{"compound": "zincite (ZnO)", "system": "point defect Er_{Zn}, defects of charge +1, no scattering by free electrons or holes, mean over crystal directions", "method": "r²SCAN + T-matrix and Boltzmann transport", "remark": "this method missed its lab check on dopants that give free carriers; the defect's scattering is probably a little low", "concentration of defects at which the phonon thermal conductivity at room temperature falls by 10% [per cm³]": 6.8e+18, "concentration of defects at which the phonon thermal conductivity at room temperature falls by 50% [per cm³]": 1.4e+20}
{"compound": "formation of SiH₃(CH₃) and SiF₂(OH)₂ from H₂O and SiF₂(OH)(CH₂SiH₃) in aqueous solution", "system": "1 M undissociated species in pure water, implicit solvent only", "method": "PBE0-D3(BJ)/SMD//B3LYP-D4", "remark": "checked against only a few measurements", "Gibbs free energy change for the reaction at 25 °C [kJ mol⁻¹]": -83.5}
{"compound": "gas-phase EI fragmentation ZrCl₃Br + e⁻ → [ZrCl₂Br]⁺ + Cl + 2e⁻", "method": "r²SCAN-D4//ωB97X-D3(BJ)", "remark": "not checked against measurements", "thermochemical threshold E_th(0 K) [eV]": 12.65}
{"compound": "arsenic–silver neutral-atom pair in isolation", "system": "lowest unrestricted SCF solution located", "method": "scalar-relativistic Hartree-Fock", "remark": "unlike r2SCAN's", "N_α − N_β at R = 0.3 Å": 2}
{"compound": "first transition state in the aqueous cleavage of the B-O bond of B(OH)2-OPO(OH)2 (a cluster model of borophosphosilicate glass) by HF with H3O⁺", "system": "3 further explicit waters, etchant at 1 mol/L, its parts already together, associative path; at this point: B-F forms", "method": "B3LYP-D4/C-PCM", "r(B–O_leaving) [Å]": 1.432, "imag. freq. (abs. value) [cm⁻¹]": 236, "bond-forming B–F distance [Å]": 1.962, "attack angle relative to the bond to the leaving group [degrees]": 96}
{"compound": "a-In–Ga–Zn–O with cation ratio In:Ga:Zn = 5:1:6", "system": "O atom (bonded to 2 In and 2 Zn; 3.37 Å from the defect) at interstitial H (charge -1; as a hydroxyl; nearest metals Zn at 2.4 Å, Ga at 2.5 Å, Zn at 2.6 Å, In at 2.8 Å and In at 3.0 Å)", "method": "HSE06 on r²SCAN geometries", "remark": "such values missed their lab check; a learned potential made the glass; it may ionize in a larger cell; metals trap two of the electrons, and in HSE06 such forms are almost never as stable as charge +1", "¹⁷O QCC (C_Q) [MHz]": 2.94}
{"compound": "an isolated pair of neutral Cd and La atoms", "system": "lowest electronic state found, relative to the separate atoms", "method": "scalar-relativistic Hartree-Fock", "remark": "not checked against measurements", "pair potential V(r) at r = 1.4 Å [eV]": 59.40, "pair potential V(r) at r = 1.5 Å [eV]": 41.90, "pair potential V(r) at r = 1.6 Å [eV]": 29.99, "pair potential V(r) at r = 1.8 Å [eV]": 15.94, "pair potential V(r) at r = 2 Å [eV]": 8.755, "pair potential V(r) at r = 2.2 Å [eV]": 4.780}
{"compound": "gas-phase reaction e + GaClI₂ → GaClI + I⁺ + 2e", "method": "PBE0-D3(BJ)//ωB97X-D3(BJ)", "remark": "not checked against measurements", "thermochemical threshold E_th(0 K) [eV]": 13.18}
{"compound": "gas-phase dissociative ionization e⁻ + HfMeF3 → HfMeF2⁺ + F + 2 e⁻", "method": "CCSD(T)//ωB97X-D3(BJ)", "remark": "not checked against measurements", "thermochemical threshold E_th(0 K) [eV]": 14.46}
{"compound": "Mo(NH₂)F*-to-Mo(HF)(NH)* conversion on Mo/N-terminated beta-Mo₂N(001)", "method": "harmonic transition-state theory on rev-vdW-DF2", "remark": "this method missed its lab check on barriers", "log10 of the forward rate constant in s⁻¹ at 200 °C": -10.5, "log10 of the forward rate constant in s⁻¹ at 300 °C": -6.0, "log10 of the forward rate constant in s⁻¹ at 400 °C": -2.9, "base-10 logarithm of the reverse reaction rate constant in s⁻¹ at 300 °C": 9.8}
{"compound": "hydrogenated amorphous silicon carbonitride (SiCN:H) with 39% H (modelled as Si36N22C28H54)", "system": "reaction Si-N + HF → Si-F + H-N of one molecule with one Si-N bond, at one 1.77 Å bond picked for a low transition state, with the attacked Si bonded to 1 H and 3 N, and the leaving N to 1 H and 2 Si at angles of 114° and 126° to the bond", "method": "PBE0-D3(BJ) on r²SCAN+rVV10 geometries", "remark": "the glass is a bond-switching model; the highest of 2 saddles", "theoretical gamma-point energy gap of the simulation cell at the TS geometry [eV]": 5.66}
{"compound": "the gas-phase reaction Cu(acac)2 → Cu(acac)(CH3) + CH3C(O)CHCO", "system": "acac: acetylacetonate", "method": "ωB97M(2)//PBE0-D3(BJ)", "remark": "not checked against measurements", "heat of reaction, ΔH, at 298 K [kJ mol⁻¹]": 254.2}